Simulation summary

compound  case  functional  remark  result
Si(100) 2×1 with both atoms of every dimer bearing one Cl  etch step (*Ge)2SiCl2 → the surface without it + SiCl2(g) (SiCl2 leaving; once the site has reacted with 1 Cl2; Ge in place of three of the site's Si neighbours), 1.18 nm² cell  transition-state theory on HSE06-D3(BJ)//r2SCAN+rVV10  r2SCAN+rVV10 missed its lab check on barriers; includes the strain of a crowded layer; the products lie above the transition state; the saddle may be that of another motion  log10[k(25 °C)/s⁻¹] for crossing the barrier -5.0; log10[k(250 °C)/s⁻¹] for crossing the barrier 3.3; log10[k(600 °C)/s⁻¹] for crossing the barrier 7.8
amorphous SiO2 with a surface OH concentration of 4.1 per nm²  reaction O-H* + SiCl4 → O-SiCl3* + HCl (first ligand exchange), 1.45 nm² cell  transition-state theory on ωB97M-V//r2SCAN+rVV10 with a CCSD(T) cluster correction  r2SCAN+rVV10 missed its lab check on barriers; one patch of a glass that a learned potential made  log10(k/s⁻¹) from the adsorbed state at 300 °C 0.1; log10(k/s⁻¹) from the adsorbed state at 400 °C 1.7